Simulation summary

β-ZnB4O7 / DFT (r2SCAN) / crystallographic density Dx 4.04 g/cm^3 / energy relative to competing phases 28 meV atom⁻¹ / cohesive energy 6.22 eV atom⁻¹
V3K3O8 (space group P-3m1, trigonal) / Meep, on r2SCAN+U with the gap of HSE06 / WGP extinction ratio at 248 nm 6.2 dB / wire-grid transmission for the passed polarisation at 248 nm 78 %
InZnAsTe (space group R3m, rhombohedral) / AMSET (on r2SCAN's bands) / μn (photodiode) 3058.3 cm2/V·s / photodiode hole mobility μh 121.4 cm2/V·s
Sb2TeSe2 (space group R3m, rhombohedral) / hybrid DFT (HSE06) / theoretical smallest direct gap 0.64 eV
ZnWO4 (space group P2/c), temperature: 300, mass of: O, mass: 8.0 / Boltzmann equation in r2SCAN, with O's mass set to 8 / average lattice thermal conductivity at room temperature (BTE, r2SCAN) with the atomic mass of one element changed 5.33 W m⁻¹ K⁻¹ / largest eigenvalue of κ_lat (r2SCAN, phonon BTE, T = 300 K, one element's mass altered) 8.09 W m⁻¹ K⁻¹ / r2SCAN BTE phonon thermal conductivity κph in the direction of poorest heat conduction at room temperature, with one element assigned a different mass 3.11 W m⁻¹ K⁻¹ / ratio of κph along the most conductive direction to that along the least conductive at room temperature with one element assigned a different mass (Boltzmann transport, r²SCAN meta-GGA) 2.60 / κ_lat (avg., isotopically pure, 300 K, r2SCAN-BTE, mass of one element modified) 5.38 W m⁻¹ K⁻¹ / mean relative phonon linewidth at room temperature (BTE, r2SCAN, one element's mass changed) 2.25 %
AgPtK (space group Imma, orthorhombic) / the bands' velocities (r2SCAN, with PBEsol's spin-orbit correction) / ħω_p (r2SCAN, incl. any SOC correction) 2.44 eV
face-centered cubic Ni / r2SCAN, with independent particles / k (film, λ = 193 nm) 2.22 / n_film(193 nm) 1.35
GaAs (space group I4/mmm) / DFT (r2SCAN) / net magnetic moment μ 0.00 μ_B/atom
AlB2-type MgB2 (space group P6/mmm) / DFT (r2SCAN) / crystallographic density Dx 2.66 g/cm^3 / energy relative to competing phases -29 meV atom⁻¹ / cohesive energy 4.88 eV atom⁻¹ / N(EF) 0.22 per eV per atom; vs expt.: density = 2.57 g/cm³, cohesive energy = 323.3 kcal/mol (derived from formation enthalpy at 298 K)
Ag2Ba4O7 (space group P21/c, monoclinic) / Boltzmann equation in r2SCAN+U / wave-like tunneling fraction of the lattice thermal conductivity at room temperature from the Boltzmann transport equation with r2SCAN+U 19.74 % / κ_lat anisotropy ratio (max/min) at room temperature from BTE calculations using r2SCAN with a Hubbard U correction 1.35 / smallest principal value of the lattice thermal conductivity tensor at room temperature from the Boltzmann transport equation with r²SCAN+U 1.51 W m⁻¹ K⁻¹ / average phonon linewidth-to-frequency ratio at room temperature from the Boltzmann transport equation with r2SCAN+U 6.42 % / κl,avg (300 K, phonon BTE, r2SCAN+U) 1.70 W m⁻¹ K⁻¹
Sr3P4 (space group Fdd2) / Boltzmann equation in the hybrid HSE06 / wave-like tunneling fraction of κL at room temperature from the Boltzmann transport equation with HSE06 7.19 % / anisotropy factor κ_lat(max)/κ_lat(min) at room temperature from the BTE with the HSE06 hybrid functional 1.25 / HSE06 Boltzmann-transport lattice thermal conductivity κl along the poorest-conducting direction at room temperature 1.87 W m⁻¹ K⁻¹ / average fractional linewidth Γ/ω at room temperature from the HSE06 phonon BTE 2.03 % / HSE06 lattice thermal conductivity κ_lat at room temperature, averaged over x, y and z 2.11 W m⁻¹ K⁻¹
Ga2GeO5 (space group Pnnm, orthorhombic) / DFT (r2SCAN) / formation energy from the elements -1.97 eV atom⁻¹